Calculated properties

At the DFT (r2SCAN) level, Na2CaGdF8 (I-4m2, #119) shows a site moments (Gd) of 6.70 μB and a site moments (F) of -0.11 μB. According to r2SCAN+U, Mn3Fe2V(PO4)6 (P1) has a site moments (V) of 0.83 μB. According to r2SCAN+U, LiBaCrF6 (P21/c, #14) has a site moments (Cr) of 2.39 μB. According to r2SCAN+U, MgCrF5 (P21/c, #14) has a site moments (Cr) of 2.36 μB. According to r2SCAN+rVV10, RbLiPuCl6 (P-31c, #163) has a site moments (Pu) of 3.85 μB. At the r2SCAN+U level, CaCrF5 (P21/c) shows a site moments (Cr) of 2.36 μB. According to r2SCAN+rVV10, CuZrF6·4H2O (P21/c, #14) has a site moments (Cu) of 0.75 μB. According to DFT (r2SCAN), CrCoRh4Ga2 (P4/mmm, #123) has a site moments (Cr) of 2.45 μB, a site moments (Co) of 2.05 μB and a site moments (Rh) of 0.20 μB. According to DFT (r2SCAN), Yb3TlN (Pm-3m, #221) has a site moments (Yb) of 0.42 μB and a site moments (Tl) of 0.11 μB. At the DFT (r2SCAN) level, LaMg2GaSi (I4mm, #107) shows a site moments (La) of 0.08 μB. According to DFT (r2SCAN), ScVFe4 (F-43m, #216) has a site moments (Sc) of -0.46 μB, a site moments (V) of -2.45 μB and a site moments (Fe) of 2.55 μB. At the DFT (r2SCAN) level, YMnAl4 (Pmma, #51) shows a site moments (Y) of -0.11 μB and a site moments (Mn) of 2.08 μB.